Computed values

Formula & Space group & Case & Theory & Remark & Result \\
\hline
β-gallium(III) oxide & #12 & gallium–oxygen divacancy, defect charge -1, at the sites of Ga coordinated by 4 O (1.84–1.87 Å), Ga by 4 O (1.84–1.87 Å), O by 3 Ga (1.84–1.94 Å) and Ga by 4 O (1.84–1.87 Å) & DFT-r2SCAN & such values missed their lab check, which had only other elements & initial-state Ga 2p core-level binding energy shift relative to the pristine crystal for an atom 0.9 Å from the defect center -0.64 eV; initial-state Ga 2p core-level binding energy shift relative to the pristine crystal for an atom 2.4 Å from the defect center -0.92 eV; initial-state Ga 2p core-level shift (CLS) in binding energy vs. pristine bulk, mean over 2 atoms 5.6 Å from the defect centre 0.53 eV \\
wurtzite GaN & P63mc & F on N's site next to P on N's site, charge 0 & DFT-r2SCAN & such values missed their lab check, which had only other elements & initial-state Ga 2p core-level binding energy shift relative to the pristine crystal for an atom 1.8 Å from the defect center -0.15 eV; Ga 2p binding energy shift from the defect-free crystal in the initial-state approximation, for one atom 2.5 Å from the defect centre (lower value of 2 site types at this distance) 0.52 eV; Ga 2p BE(defective) − BE(pristine), initial state only, single atom, higher-valued of 2 kinds of site at 2.5 Å from the defect centre 0.59 eV; initial-state Ga 2p core-level shift (CLS) in binding energy vs. pristine bulk, mean over 2 atoms 2.7 Å from the defect centre 0.11 eV; initial-state Ga 2p core-level binding energy shift relative to the pristine crystal for an atom 3.0 Å from the defect center 0.11 eV; initial-state Ga 2p core-level binding energy shift relative to the pristine crystal for an atom 3.3 Å from the defect center -0.08 eV \\
IGZO & #10 & Li incorporated on the Zn sublattice neighboring a missing O atom, row-ordered Ga/Zn, charge state +1, at the O site coordinated by 1 Zn (1.98 Å) and 3 In (2.15–2.17 Å) & DFT-r2SCAN & such values missed their lab check, which had only other elements & initial-state Ga 2p core-level binding energy shift relative to the pristine crystal for an atom 4.1 Å from the defect center 0.39 eV \\
zinc-blende GaAs & F-43m & N on As's site next to a vacancy of As, charge -1 & DFT-r2SCAN & such values missed their lab check, which had only other elements; one k-point can split like atoms by about 0.3 eV & initial-state Ga 2p core-level binding energy shift relative to the pristine crystal for an atom 0.9 Å from the defect center 0.29 eV; initial-state Ga 2p core-level binding energy shift relative to the pristine crystal for an atom 2.5 Å from the defect center 0.21 eV; initial-state Ga 2p core-level binding energy shift relative to the pristine crystal for an atom 2.8 Å from the defect center 0.17 eV; initial-state Ga 2p core-level binding energy shift relative to the pristine crystal for an atom 3.0 Å from the defect center 0.04 eV; initial-state Ga 2p core-level binding energy shift relative to the pristine crystal for an atom 3.1 Å from the defect center 0.12 eV; initial-state Ga 2p core-level binding energy shift relative to the pristine crystal for an atom 3.8 Å from the defect center 0.20 eV \\